Q: What does r2SCAN+rVV10 give for BCl3 adsorbate on a clean amorphous HfO2 substrate (intact molecule, surface coverage 0.84 nm^-2) (remark: one small patch, and a learned potential made the glass; at best metastable, as a reacted form is lower in r2SCAN+rVV10)?
A: The shortest adsorbate–surface Cl–Hf distance is 2.69 Å, the shortest adsorbate–surface B–O distance is 1.42 Å and the largest change in B-Cl bond length on adsorption is 0.193 Å.